First-principles data

Q: What does HISS give for an In vacancy near the interface of HfO2 on an In-terminated InAs(001) surface (3.5 Å into the InAs from interface 2, the lower cation-terminated (001) face of InAs against HfO2, at a site bonded to 4 As) (remark: one site in one model; one charge is only metastable; a nearby site is lower; a lower state of another sort isn't counted; the same calculation in HSE06 missed its lab check)?
A: The Et − Ev (-2/-3), InAs is 0.74 eV.

Task: estimate the r²SCAN result for a near-interface V_As plus H for Al2O3 on In-terminated InAs(001) (InAs side, 2.0 Å from interface 1, i.e. the upper (001) face of InAs with cation termination meeting Al2O3) (remark: one site in one model; one charge is only metastable; the passivant doesn't stay bonded at the defect; includes a wider rearrangement of the stack; its depth differs with its charge; the same calculation in HSE06 missed its lab check).
Answer: Et − Ev (+2/-2), InAs 0.24 eV and Et − Ev (-1/-2), InAs -0.56 eV